{"compound": "In6Te3Se2S", "system": "isolated sheet", "method": "LAK", "remark": "doubtful: it includes the strain energy of another functional's geometry", "ΔE_mix vs. isostructural 2D In2TeSe and 2D In2TeS [meV atom⁻¹]": 2.290}